{"formula": "zinc-blende GaSb", "sg": "F-43m", "case": "(331) surface", "xc": "r²SCAN+rVV10", "remark": "may be polar", "surface energy [J/m²]": 0.8}
{"formula": "(20-1)-oriented ordered AgGaTe0.5S1.5 surface", "sg": "C2, monoclinic", "xc": "r²SCAN+rVV10", "surface energy [J/m²]": 0.5}